Calculated properties

According to LAK + a wind-force scattering model, the vacancy-mediated jump of one Hf solute atom into an adjacent vacant Ru site in hexagonal Ru (P6₃/mmc) (2.7 Å jump with fractional vector 1, 1, 0) (remark: the same calculation in r2SCAN missed its lab check; its sign is often wrong in transition metals) has a K (= Z*w·ρ, j ∥ jump direction, negative along the electron flow) of 68 uOhm cm.
At the PBEsol + a wind-force scattering model level, the jump of one solute Mn atom into a neighboring Ag vacancy in Ag (Fm-3m) (2.9 Å jump with fractional vector 0, 0.5, 0.5) (remark: the same calculation in r2SCAN missed its lab check) shows a K (= Z*w·ρ, j ∥ jump direction, negative along the electron flow) of -84 uOhm cm.